First-principles data

HSE06 gives F on O's site in amorphous In-Ga-Zn oxide (In:Ga:Zn = 10:1:1) (mean over sites) (remark: a learned potential made the glass; not checked against measurements) a reaction energy ΔE for V_O (charge +2) + ½F2 → filled site (charge +1) with EF at the conduction band minimum (negative if favourable) of -4.19 eV.
r2SCAN gives N_O in amorphous In-Ga-Zn-O (In:Ga:Zn = 1:1:4) (on a fourfold-coordinated O site with Zn (1.91, 1.95, 1.96 Å) and In (2.18 Å) neighbors in the pristine host) (remark: a learned potential made the glass; not checked against measurements, and a related check on crystals missed; one site in one model; in a larger cell the conduction band may take its electrons) a reaction energy ΔE for V_O (charge 0) + ½N2 → filled site (charge -1) with EF at the conduction band minimum (negative if favourable) of 0.94 eV and a reaction energy ΔE for V_O (charge +2) + ½N2 → filled site (charge -1) with EF at the conduction band minimum (negative if favourable) of 1.10 eV.